Computed values

Si dangling bond (backed by two Si and one O) with added F near the interface of HfO2/SiO2 on Si(001) (model 2), top interface SiO₂/Si(001), no. 1, 0.6 Å on the Si side
functional: HISS
remark: one site in one model; shallow levels aren't counted; a lower structure may be missing
most stable charge state over the full Si bandgap: 0.00 e

N substituting for Si, plus added H, near the SiO₂/Si(001) interface in structural model 2, 3.1 Å from interface 1 on the Si side
functional: DFT-HSE06
remark: one site in one model; shallow levels aren't counted
most stable charge state over the full Si bandgap: 0.00 e